{"formula": "tetragonal YbPb", "sg": "P4/mmm", "case": "(1 1 0) facet, 10.0 Å slab", "xc": "r2SCAN", "surface energy [J/m^2]": 0.63}
{"formula": "monoclinic NaMn₃O₆", "sg": "C2/m", "case": "(0 1 0) facet, 12.6 Å slab", "xc": "PBEsol", "surface energy [J/m^2]": 1.26}